First-principles data

Crystal & Space group & Method & Remark & Formation energy [eV/atom] \\
\hline
LiCo$_6$B$_4$ & P$\bar{6}$m2, hexagonal & DFT-PBEsol & doubtful & -0.26 \\